Formula	Symmetry	System	Method	Remark	Workfunction [eV]
ScPdGa	Pnma	(001) surface, 11.2 Å film	DFT-r2SCAN	-	4.5
CoNi2Cu	R-3m	(11-20) surface, 7.4 Å film	r²SCAN+rVV10	-	4.4
Y8RuCu2	-	(110) film, about 10 Å thick (on the ordered crystal's own axes), with Gd for the outermost Y	DFT-r2SCAN	-	2.9
GePt8(100) slab	No. 139	16.5 Å thick	DFT-HSE06	-	5.1
AlCuMg2	-	(0001) surface slab, film thickness ~13 Å, plane indexed on the ordered lattice, Zn replacing the outermost Mg atoms	DFT (LDA)	-	4.3
Fe6Ge6Mg(10-11) slab	No. 191	7.5 Å thick	DFT-PBEsol	-	4.7
SnZr2(100) slab	No. 129	4.1 Å thick	r²SCAN+rVV10	-	3.8
Al2AuGaLa(100) slab	No. 44	4.3 Å thick	HSE03	-	4.2
Ge4Ni3Pd4Ti(001) slab	No. 111	19.2 Å thick	DFT-PBEsol	-	4.7
GeLa6Se5(010) slab	No. 12	12.8 Å thick	DFT-PBEsol	-	2.6
U2Pd2Sn	P4/mbm	(100) surface, 7.4 Å film	DFT-PBEsol	-	3.3
B6V2W(10-10) slab	No. 191	18.1 Å thick	DFT-PBEsol	-	5.4
Ge2PtZr2(001) slab	No. 12	17.4 Å thick	SOGGA	-	3.7
AuLaSi(11-20) slab	No. 187	6.5 Å thick	DFT-r2SCAN	-	3.7
AlAu2Ca2	-	(100) surface slab, film thickness ~15 Å, plane indexed on the ordered lattice, Cu replacing the outermost Au atoms	DFT-HSE06	-	2.6
ordered Hf0.5Zr0.5S1.25Te0.75	No. 6	atomically thin sheet, 1L nanosheet	rev-vdW-DF2	doubtful	5.2
GeZr2(100) slab	No. 139	7.8 Å thick	DFT-r2SCAN	-	3.5
Sc3Pt2Ag3	P-62m	(10-10) surface, 12.5 Å film	DFT-HSE06	-	3.6
BaRhIrSn2	P4/nmm	(100) surface, 4.6 Å film	DFT-r2SCAN	-	3.3
Ni3Pd(10-10) slab	No. 166	5.2 Å thick	SOGGA	-	4.8
FeRuScTa(110) slab	No. 216	6.6 Å thick	DFT-PBEsol	-	4.3
rock-salt AsU(001) slab	-	11.4 Å thick	rVV10	-	4.0
Au8Pd2Y	-	(100) surface slab, ca. 7 Å thick, in the ordered crystal's own setting	DFT-PBEsol	-	4.9
AuTaW(100) slab	No. 129	4.9 Å thick	DFT-r2SCAN	-	4.1